Q: What does r2SCAN meta-GGA give for Hf3Nb2Ga3(0001) surface (space group P63/mcm, hexagonal) (half a layer of Nb termination above Hf3Ga3)?
A: The outward relaxation of surface Nb atoms relative to the slab center is -0.20 angstrom.

Task: estimate the r2SCAN meta-GGA result for the (001) surface of HfZrO4 (space group I41/a) (ending in 2 O over HfZr).
Answer: outward relaxation of surface O atoms relative to the slab center -0.06 angstrom

Task: estimate the r²SCAN+rVV10 result for Ba2Cu2HfSe5(010) surface (space group C2/m, monoclinic) (Ba2Cu2HfSe5 termination above Ba2Cu2HfSe5).
Answer: outward relaxation of surface Ba atoms relative to the slab center -0.01 angstrom, outward relaxation of surface Cu atoms relative to the slab center -0.49 angstrom and outward relaxation of surface Hf atoms relative to the slab center -0.73 angstrom

Q: What does r2SCAN meta-GGA give for AgPdAuF6(110) surface (space group P42nm, tetragonal) (F termination above 2 F)?
A: The outward relaxation of surface F atoms relative to the slab center is 0.04 angstrom.

Task: estimate the r2SCAN meta-GGA result for TiTa5C4(100) surface (space group C2/m, monoclinic) (Ta2C termination above TiTaC2).
Answer: outward relaxation of surface Ta atoms relative to the slab center -0.10 angstrom and outward relaxation of surface C atoms relative to the slab center 0.12 angstrom

Task: estimate the r2SCAN meta-GGA result for 6H-perovskite Ba3CaSb2O9(001) surface (half a layer of BaO termination above O and Sb).
Answer: outward relaxation of surface Ba atoms relative to the slab center 0.03 angstrom and outward relaxation of surface O atoms relative to the slab center -0.45 angstrom

Task: estimate the r2SCAN meta-GGA result for the (100) surface of Sc2Nb (space group C2/m) (ending in Sc over ScNb).
Answer: outward relaxation of surface Sc atoms relative to the slab center 0.02 angstrom

Q: What does r2SCAN meta-GGA give for SrCa2O3(21-32) surface (space group P-3m1, trigonal) (SrCa2O3 termination above SrCa2O3)?
A: The outward relaxation of surface Ca atoms relative to the slab center is -0.17 angstrom and the outward relaxation of surface Sr atoms relative to the slab center is 0.12 angstrom.

Q: What does r²SCAN+U+rVV10 give for cesium manganese iodide(11-20) surface (space group P63/mmc, hexagonal) (half a layer of I termination above CsMnI)?
A: The outward relaxation of surface I atoms relative to the slab center is -0.04 angstrom.

Task: estimate the r²SCAN+rVV10 result for the (20-3) surface of Bi2AsS2 (space group C2/m) (ending in S over S and As).
Answer: outward relaxation of surface S atoms relative to the slab center -0.02 angstrom

Task: estimate the r2SCAN meta-GGA result for ZrFe5P3(001) surface (space group Pnma, orthorhombic) (P termination above Fe and Fe).
Answer: outward relaxation of surface P atoms relative to the slab center 0.15 angstrom

Task: estimate the r2SCAN meta-GGA result for Nb7Co6 μ phase(01-12) surface (NbCo2 termination above Nb).
Answer: outward relaxation of surface Co atoms relative to the slab center -0.05 angstrom and outward relaxation of surface Nb atoms relative to the slab center -0.22 angstrom

Task: estimate the r2SCAN meta-GGA result for the (120) surface of Cu2CdSiSe4 (space group Pmn21) (ending in CuSe over CdSe and Se).
Answer: outward relaxation of surface Cu atoms relative to the slab center -0.66 angstrom and outward relaxation of surface Se atoms relative to the slab center -0.01 angstrom

Task: estimate the r²SCAN+U result for ZrVF6(100) surface (space group Fm-3m, cubic) (half a layer of F termination above ZrVF4, 2 F and ZrVF4).
Answer: outward relaxation of surface F atoms relative to the slab center -0.02 angstrom

Task: estimate the r2SCAN meta-GGA result for V2NiRh3(110) surface (space group Cmmm, orthorhombic) (half a layer of Ni termination above Rh).
Answer: outward relaxation of surface Ni atoms relative to the slab center -0.27 angstrom

Q: What does r2SCAN meta-GGA give for Sr6Zn2N(010) surface (space group P21/c, monoclinic) (Sr termination above Sr and Zn)?
A: The outward relaxation of surface Sr atoms relative to the slab center is -0.43 angstrom.

Q: What does r2SCAN meta-GGA give for Sc5Te3(10-10) surface (space group P63/mcm, hexagonal) (Te termination above Sc)?
A: The outward relaxation of surface Te atoms relative to the slab center is 0.10 angstrom.

Task: estimate the r2SCAN meta-GGA result for orthorhombic barium metaniobate(110) surface (space group C2221, orthorhombic) (NbO2 termination above BaNbO3).
Answer: outward relaxation of surface Nb atoms relative to the slab center -0.37 angstrom

Q: What does r2SCAN meta-GGA give for Ce4NS3Cl3(110) surface (space group Cmc21, orthorhombic) (S termination above 2 Cl)?
A: The outward relaxation of surface S atoms relative to the slab center is -0.04 angstrom.

Q: What does r²SCAN+rVV10 give for the (010) face of meyerhofferite (CaB3O3(OH)5·H2O) (H termination above O2H)?
A: The outward relaxation of surface H atoms relative to the slab center is 0.19 angstrom.

Task: estimate the r2SCAN meta-GGA result for Mg2CdS3(100) surface (space group Fdd2, orthorhombic) (Mg2CdS3 termination above Mg2CdS3).
Answer: outward relaxation of surface S atoms relative to the slab center 0.11 angstrom, outward relaxation of surface Mg atoms relative to the slab center -0.37 angstrom and outward relaxation of surface Cd atoms relative to the slab center -0.41 angstrom

Task: estimate the r²SCAN+rVV10 result for tetraindium tritelluride(100) surface (space group Pnnm, orthorhombic) (In termination above InTe3).
Answer: outward relaxation of surface In atoms relative to the slab center -0.68 angstrom

Q: What does r2SCAN meta-GGA give for Zr5Ge4(110) surface (space group P41212, tetragonal) (Zr5Ge4 termination above 2 Ge)?
A: The outward relaxation of surface Ge atoms relative to the slab center is 0.10 angstrom.

Q: What does r2SCAN meta-GGA give for the (101) surface of SmCu2Ge2 (space group I4/mmm) (ending in half a plane of Sm over Cu)?
A: The outward relaxation of surface Sm atoms relative to the slab center is -0.33 angstrom.

Task: estimate the r2SCAN meta-GGA result for the (001) surface of NdAu2Ge2 (space group I4/mmm) (ending in half a plane of Au over Ge).
Answer: outward relaxation of surface Au atoms relative to the slab center -0.69 angstrom

Task: estimate the r2SCAN meta-GGA result for Ca2Cu2Al3(20-1) surface (space group C2/m, monoclinic) (half a layer of Ca termination above Al).
Answer: outward relaxation of surface Ca atoms relative to the slab center -0.20 angstrom

Q: What does r2SCAN meta-GGA give for low-temperature monoclinic barium bismuthate(10-1) surface (space group P21/c, monoclinic) (half a layer of O termination above O)?
A: The outward relaxation of surface O atoms relative to the slab center is -0.56 angstrom.

Task: estimate the r2SCAN meta-GGA result for zinc orthoarsenate(001) surface (space group P21/c, monoclinic) (half a layer of Zn termination above O).
Answer: outward relaxation of surface Zn atoms relative to the slab center -1.02 angstrom

Task: estimate the r2SCAN meta-GGA result for Co2Ni(001) surface (space group Cmcm, orthorhombic) (Co2Ni termination above Co2Ni).
Answer: outward relaxation of surface Co atoms relative to the slab center -0.06 angstrom and outward relaxation of surface Ni atoms relative to the slab center 0.00 angstrom

Q: What does r2SCAN meta-GGA give for the (10-11) surface of MgZr2N (space group R-3m) (ending in half a plane of Mg over Zr)?
A: The outward relaxation of surface Mg atoms relative to the slab center is -0.12 angstrom.

Task: estimate the r2SCAN meta-GGA result for Sr2GdO4(101) surface (space group Pbam, orthorhombic) (O termination above O and Sr).
Answer: outward relaxation of surface O atoms relative to the slab center -0.53 angstrom

Task: estimate the r²SCAN+rVV10 result for beta-tellurium dioxide(106) surface (0.5 O (out of TeO) termination above Te0.5O0.5 (out of TeO2), half a layer of O, 0.5 O (out of TeO2), 0.5 Te (out of TeO), half a layer of TeO, half a layer of TeO2, half a layer of O, half a layer of O, half a layer of TeO2, half a layer of TeO, Te0.5O (out of TeO), TeO1.5 (out of TeO2), O, half a layer of O, Te0.5O1.5 (out of TeO2), TeO0.5 (out of TeO) and TeO).
Answer: outward relaxation of surface O atoms relative to the slab center -0.04 angstrom